Calculated properties

Calculations on the nearest metal to an H on metal at interstitial H (charge -1) in amorphous oxide with a metal composition of In:Ga:Zn = 3:1:2 with LAK ΔSCF on r²SCAN geometries (remark: not checked against measurements; a learned potential made the glass; without the cell's charged background, about 0.2 eV higher per unit of positive charge; some sites include a lasting rearrangement of the glass; most sites probably have a lower form) yield a ΔE$_B$(In 3d) relative to the In average in the defect-free film (mean of 10 sites where the atom is In) of -0.08 eV, a ΔE$_B$(In 3d) relative to the In average in the defect-free film (minimum of 10 In sites) of -0.46 eV, an In 3d chemical shift with respect to the average In 3d binding energy in the defect-free film, highest of 10 sites where that atom is indium of 0.21 eV, a ΔBE(In 3d) vs. the defect-free film's In mean, avg. of the 4 sites bonded to 4 O + 1 H of 0.00 eV and a ΔBE(In 3d) vs. the defect-free film's In mean, avg. of the 6 sites bonded to 5 O + 1 H of -0.14 eV.